Simulation summary

Within r²SCAN on r²SCAN+rVV10 geometries, a surface Mo atom (bonded to 2 O and 10 Mo, and to F of the adsorbate; 1.1 Å below the adsorbate-free surface's top heavy atom) beside reacted ClF3 (split into Cl (on Mo) and 3 × F (on Mo)) on half-monolayer (2×1) phase of O in triply coordinated sites on Mo(110) (adsorption density 0.89 nm⁻²) (remark: other products may be lower) is found to have a Mo Bader charge (ground state) of 0.81 e and a Q<sub>Bader</sub> of Mo (final state, incl. core-hole charge) of 0.35 e.